Computed values

crystal; space group; case; method; wavenumber of the lowest-lying optical phonon at the Brillouin zone centre (negative if imaginary) [cm^-1]
Ga5InAs6; #157; uniaxially strained by +3% along [11-20]; MACE-MPA-0 (machine-learned potential); 54.88
Mg5CdS4Te2; #156; -; DFT (PBEsol); 22.88
SnZnCu2S4; #121; -; SevenNet-0 (machine-learned potential); 71.39
Al2C; #194; -; PBEsol+D3; 70.34